Computed values

r2SCAN+SOC predicts that Mo2H (C2/m) has a density of states N(E) averaged over approximately EF ± 0.2 eV of 0.674 states/eV per atom and a Fermi velocity averaged over the Fermi surface of 5.229 10⁵ m/s.
SCAN gives ordered AlAs0.6Sb0.4 (Imm2, no. 44) (biaxially strained by +3% in the (001) plane) a strain energy of 13.89 meV atom⁻¹ and a mean in-plane normal stress in the tension-positive convention of 2.873 GPa.